{"compound": "MgP4Te", "space_group": "Pmn2_1", "method": "r2SCAN+rVV10", "calculated bandgap energy [eV]": 0.23}
{"compound": "NdPt3B", "space_group": "P4mm", "method": "DFT-r2SCAN", "modulus of rigidity [GPa]": 66, "Young's modulus (Y) [GPa]": 177}
{"compound": "ScTi4C4O", "space_group": "P4/nmm", "system": "(001) surface plane", "method": "DFT-r2SCAN", "surface energy σ [J/m²]": 0.75}
{"compound": "Sn2As5", "space_group": "C2/m", "method": "DFT-r2SCAN", "K0 [GPa]": 28}
{"compound": "Mg12Ti3CO13N", "space_group": "P3m1", "system": "wavelength: 555, thickness: 200", "method": "r2SCAN, for the best-conducting or the mean polarisation", "lowest plasmon energy for the most conductive or the average polarisation [eV]": 1.67}
{"compound": "BiSbTe3", "space_group": "C2/m", "method": "r2SCAN+rVV10", "volume per atom [Å³ per atom]": 34.5}
{"compound": "FeIrSb5Te", "space_group": "C2/m", "system": "(001) surface plane, without spin polarization", "method": "DFT-r2SCAN", "remark": "may be polar", "surface energy σ [J/m²]": 0.98}
{"compound": "Lu2GeO5", "space_group": "C2/c", "method": "DFT-HSE06", "BTE-calculated a-axis lattice thermal conductivity κL at T = 300 K at the HSE06 level [W m-1 K-1]": 3.70, "κL along b at 300 K (BTE, HSE06) [W m-1 K-1]": 3.08, "lattice part of the thermal conductivity parallel to c at 300 K (Boltzmann transport theory, HSE06 hybrid DFT) [W m-1 K-1]": 2.98, "MFP below which phonons contribute 50% of κ_lat at 300 K (HSE06, BTE) [nm]": 46.3, "average isotopically pure lattice thermal conductivity at 300 K (BTE, HSE06) [W m-1 K-1]": 3.15, "fraction of the scattering of heat-carrying phonons arising from four-phonon (4ph) processes in an HSE06 Boltzmann transport calculation at 300 K [%]": 5.7}
{"compound": "Ba3In2Te4", "space_group": "P-3m1", "method": "DFT-HSE06", "calculated bandgap energy [eV]": 1.44}
{"compound": "PrRe2SiC", "space_group": "Cmcm", "method": "DFT-r2SCAN", "crystal density [g/cm³]": 11.38, "ΔE vs. competing phases [meV per atom]": -30, "DOS at the Fermi level [per eV per atom]": 0.47}
{"compound": "CdSn2TeO8", "space_group": "C2/c", "method": "TASK", "calculated Eg,dir^TASK − Eg,fund^TASK [eV]": 0.00}
{"compound": "MnScN2", "space_group": "C2/m", "system": "(111) surface plane", "method": "DFT-r2SCAN", "IP [eV]": 3.66}
{"compound": "Rb3ReO5", "space_group": "P21/c", "method": "r2SCAN0", "calculated smallest direct band-gap energy Eg,dir [eV]": 5.40, "crystal density [g/cm³]": 4.42, "ΔE vs. competing phases [meV per atom]": 24}
{"compound": "BiNb3SbTe5", "space_group": "Fmm2", "method": "r2SCAN+rVV10", "magnetic moment [μB/atom]": 0.00}
{"compound": "Zr6N5", "space_group": "P4/mmm", "method": "DFT-r2SCAN", "minimum over directions of the r2SCAN phonon-limited resistivity ρ at 300 K [micro-ohm cm]": 50.16, "r2SCAN electrical resistivity anisotropy ratio (max/min)": 1.25, "ρph(77 K) from Ziman's formula with r2SCAN [micro-ohm cm]": 5.97, "temperature coefficient of the phonon-limited resistivity at 300 K in r2SCAN [% per K]": 0.413, "Drude momentum relaxation time at T = 300 K calculated with r²SCAN [fs]": 4.3, "intraband plasma energy at the r2SCAN level [eV]": 4.61}
{"compound": "VMn2Co3Ge2Si", "space_group": "Amm2", "method": "DFT-r2SCAN", "K0 [GPa]": 160}